formula	symmetry	case	theory	remark	E_surf [J/m2]
FeCo3Pd2(10-10)	P-3m1	9.0 Å thick film	HSE	doubtful: it includes the strain energy of another functional's geometry	1.60
RbO8(100)	C2/m	14.0 Å thick film	TM	doubtful: it includes the strain energy of another functional's geometry	0.13
Nb4SnC2S	P-6m2	(11-20) surface, 6.5 Å film	r²SCAN	-	2.09
CaCu8As4(101)	I4/m	10.7 Å thick film	optPBE-vdW	doubtful: it includes the strain energy of another functional's geometry	0.92